## clean GaP(001)-2×4 reconstruction with mixed dimers, reaction H2S(g) → SH* + H* (dissociative adsorption; SH goes to the Ga atom and H to the P atom) at the two atoms of one dimer (bare Ga and bare P), 2.36 nm² cell
r²SCAN+rVV10 results
remark: charges from the smooth valence density
Bader charge of the reacting Ga atom at the transition state: 0.51 e
Bader charge of the reacting P atom at the transition state: -0.75 e
Bader charge of the reacting S atom at the transition state: -0.27 e
Bader charge of the reacting H atom at the transition state: 0.16 e